Calculated properties

According to r²SCAN with HSE06 band edges, the YZn/β-Ga2O3(001) metal-semiconductor junction (remark: this method failed its lab check) has a Schottky barrier Φn of -0.13 eV and a Schottky barrier Φp of 4.32 eV.
At the r²SCAN+rVV10 with HSE06 band edges level, GaTe monolayer on a Ta2Se electrode (remark: this method failed a lab check: a barrier's change between two contacts, against spectra) shows a Schottky barrier Φn of 0.374 eV and a Schottky barrier Φp of 1.748 eV.
According to r²SCAN with HSE06 band edges, the GdB6/Ga2AsP(110) metal-semiconductor junction (remark: this method failed its lab check; 4f levels left out) has a Schottky barrier Φn of 0.76 eV and a Schottky barrier Φp of 1.05 eV.
At the r²SCAN+rVV10 with HSE06 band edges level, ThO2(111) covered by Sr(111) shows a Schottky barrier Φn of 1.02 eV.